- AgInI4 (space group I-4): r2SCAN meta-GGA hole mass (harmonic mean over directions) 0.950 m_e
- NbHfTaC3 (space group Imm2): MS-B86bl volume 12 Å³ per atom